According to rev-vdW-DF2, *Mo(NH)Cl + *H → *Mo(NH) + *HCl over Mo/N-terminated β-phase Mo2N(001) (remark: this method puts whole depositions too far uphill; the program warned about an electronic state) has a reaction energy relative to isolated adsorbed species, without coadsorbate interactions of 2.87 eV.
At the r2SCAN+rVV10//rev-vdW-DF2 level, the reaction CH3OH* → CH3O* + H* on Mo(110) (remark: not checked against measurements) shows a reaction energy relative to isolated adsorbed species, without coadsorbate interactions of -1.69 eV.